r2SCAN run on HfIrRhNi (Pmmm), neutral Ni-on-Ir antisite, 32-atom cell, from the pure elements finished: formation energy = 0.5 eV
r2SCAN run on Al4N3P (#156), (11-20) surface plane, 4.9 Å thick layer finished: valence band maximum below the vacuum level = 5.2 eV
HSE06 run on SnCd2Pb2Se5 (#166), (010) surface plane, 8.4 Å thick layer finished: calculated minimum vertical band gap = 1.584 eV
LDA run on Ga2In2S3Se (#8), freestanding sheet, 1-layer-thick film (remark: doubtful) finished: valence band maximum below the vacuum level = 6.4 eV
r2SCAN run on CdAg2GeS4 (#33), gold on the cadmium site (Au_Cd), 1/4 substitution finished: a-axis length = 13.90 Å, cell length b = 7.972 Å, c-axis lattice parameter = 6.570 Å, doped-site bond distance d_avg, averaged over the 4 nearest neighbours = 2.574 Å, atomic volume change ΔΩ/Ω_0 = -1.320 %
LDA run on InCd2NaS4 (#121), (100) surface plane, 12.1 Å thick layer finished: electron affinity χ = 4.6 eV
r2SCAN run on NbCuK2Se4 (#70), (010) surface plane, 16.7 Å thick layer finished: electron affinity χ = 3.5 eV
optPBE-vdW run on Cs6Na3Ir3O2Cl16 (P1), middle pair finished: calculated HOMO-LUMO energy gap ΔE_HL = 0.163 eV
HSE06 run on Sn3GeSi2 (#119), neutral tin vacancy (V_Sn) (next to 4 Si), supercell of 30 atoms (remark: doubtful) finished: total magnetization of the cell = 0.251 μB, largest local magnetic moment (spin contribution) = 0.166 μB
PBEsol run on Al5Zn2Sr (#71), (100) surface plane, 10.4 Å thick layer finished: density of states within about 0.2 eV of the Fermi energy = 0.330 states/eV per atom
r2SCAN run on Al2CoTeO8 (#65), (010) surface plane, 9.5 Å thick layer finished: average distance from each atom to its closest neighbor = 1.867 Å, film thickness t from the outermost nuclear positions = 8.925 Å, smallest interatomic separation = 1.834 Å
PBEsol run on Nb5WCN5 (Cm), neutral N vacancy (site 4 of 5), 36-atom cell finished: density of states within about 0.4 eV of the Fermi energy = 0.306 states/eV per atom
PBEsol run on Rh2Ge (#62), (100) surface plane, 5.4 Å thick layer finished: calculated E_gap = 0.0 eV
HSE06 run on CdMg3Ba4 (#229) finished: density of states within about 0.4 eV of the Fermi energy = 0.833 states/eV per atom, Voigt–Reuss–Hill shear modulus = 12.83 GPa, Hill Young's modulus E_H = 30.48 GPa, maximum zone-centre phonon frequency ω_max of the modelled cell = 151.2 1/cm, formation energy referenced to the Pmma phases of BaMg and BaCd = 4.029 meV atom⁻¹, ν_VRH = 0.188
HSE06 run on NbYN2O (#26), (010) surface plane, 12.3 Å thick layer finished: valence band maximum below the vacuum level = 5.7 eV
r²SCAN+rVV10+SOC run on K3OBr (Pm-3m), S substituting for O, 25% S finished: calculated maximum gap around the Fermi energy = 1.495 eV, calculated HOMO-LUMO energy gap ΔE_HL = 1.495 eV